Crystal  Symmetry  System  Functional  Remark  Result
C2H5_ads → C2H4_ads + H_ads on silicon-terminated NiSi2(111)  -  -  RPBE//rev-vdW-DF2  not checked against measurements  ΔE of reaction with adsorbates at infinite separation 0.65 eV
a-Si2N2O surface with 1.7 NH2 nm⁻², 3.4 OH nm⁻² and 3.4 NH nm⁻²  -  reaction O-H* + HfCl4 → O-HfCl3* + HCl, 1.18 nm² cell, gas at 10 Pa  transition-state theory on HSE06-D3(BJ)//r²SCAN+rVV10  r2SCAN+rVV10 missed its lab check on sticking probabilities; includes a surface proton's move; its edge-sharing tetrahedra may be unusually reactive; one patch of a glass that a learned potential made; the saddle may be that of another motion; the slab has a lower form  Arrhenius E_a of the reaction from the adsorbed state at 250 °C 0.96 eV; log10 of the forward rate constant from the adsorbed state (s⁻¹) at 250 °C 3.2
low-density amorphous InGaZnO4 (4.75 g/cm³)  -  O atom (bonded to 1 In, 2 Ga and 1 Zn; to 1 In and 2 Ga without the defect; 3.13 Å from the defect) at interstitial H (charge +1; as a hydroxyl; nearest metals Ga at 2.2 Å, Zn at 2.3 Å, Zn at 2.4 Å, In at 3.1 Å and Ga at 3.1 Å)  LAK on r²SCAN geometries  such values missed their lab check; a learned potential made the glass; includes a lasting rearrangement of the glass  ¹⁷O QCC (C_Q) -3.22 MHz
amorphous In-Ga-Zn oxide (In:Ga:Zn = 2:1:1)  -  O atom (bonded to 3 In at 2.07 to 2.18 Å), defect-free, quenched sample 1  LAK on r²SCAN geometries  such values missed their lab check; a learned potential made the glass  ¹⁷O QCC (C_Q) 4.16 MHz
the reaction MoH(Cp)* → Mo(Cp)* + H* on Mo(110)  -  -  harmonic transition-state theory on RPBE//rev-vdW-DF2  -  decadic logarithm of the forward rate coefficient in s⁻¹ at 200 °C 9.6; decadic logarithm of the forward rate coefficient in s⁻¹ at 300 °C 10.2; decadic logarithm of the forward rate coefficient in s⁻¹ at 400 °C 10.6; log10(k_rev/s⁻¹) at 300 °C, per site at unit coverages 10.7
cubic InP  F-43m, #216  arsenic interstitial (As_i)  r²SCAN+rVV10 with HSE06 band edges  a lower state may be missing; a charge may not be stable; a further charge may be stable  most positive stable charge state 3 e
bare Ru(0001)  -  CF3C2H4SH adsorbed, 1.01 nm² cell  rev-vdW-DF2//r²SCAN+rVV10  this method missed its lab check on desorption  adsorption energy for molecular (undissociated) adsorption, negative if favourable -1.66 eV
cubic BN  F-43m, #216  boron self-interstitial (B_i), in its lowest form at each charge  r²SCAN  not checked against measurements  V_rel (q = +1, E_F = VBM) 11.3 Å3; Ω_rel for q = +1 with E_F at the conduction-band minimum 11.9 Å3; minimum dE_f/dε over defect orientations for biaxial tensile strain in the (001) plane, q = +1, E_F at the VBM -557 meV/%; max. slope of formation energy vs. (001) biaxial tensile strain across orientational variants of the defect, q = +1, E_F = VBM -191 meV/%; strain sensitivity of the defect formation energy under [110] uniaxial tensile stress, signed minimum over orientations (q = +1, Fermi level at VBM) -280 meV/%; formation energy change per unit tensile strain under [110] uniaxial stress, highest value over orientations, q = +1, E_F at the valence band maximum -96 meV/%
*SiHCl3 → *SiCl3 + *H on C54-TiSi2(111) (Si-terminated)  -  -  RPBE//rev-vdW-DF2  an earlier saddle may be higher; only an estimate, as no saddle converged  transition-state energy referenced to the vapor-phase reactant 0.45 eV
a-InGaZnO (In:Ga:Zn = 2:3:1)  -  H atom (neighbours Ga at 1.62 Å (which has 2 O), In at 2.08 Å (5 O), Zn at 2.25 Å (3 O); nearest O at 2.65 and 2.69 Å) at an O vacancy holding two H (charge 0; as two H on metals; the missing O was bonded to 2 In, 1 Ga and 1 Zn; nearest metals In at 1.8 Å, Ga at 2.1 Å, Zn at 2.4 Å, In at 2.4 Å and In at 3.4 Å)  HSE06 on r²SCAN geometries  such values missed their lab check, which had only other elements; a learned potential made the glass  nuclear quadrupole coupling constant C_Q of ²H 0.071 MHz; asymmetry parameter of the nuclear quadrupole interaction 0.31
gas-phase reaction MgCp(OH) → MgCp + OH  -  -  r²SCAN-D4//PBE0-D3(BJ)  not checked against measurements  bond dissociation energy at 298 K (as an enthalpy) 436.6 kJ/mol
Ag self-diffusion along the Σ11 (113)[1-10] symmetric tilt grain boundary in fcc Ag  -  -  GGA-PBEsol  the same calculation in r2SCAN missed its lab check  Arrhenius activation energy for diffusion along [1-10], including any point-defect formation term 1.12 eV; Arrhenius activation energy for diffusion along [33-2], including any point-defect formation term 1.55 eV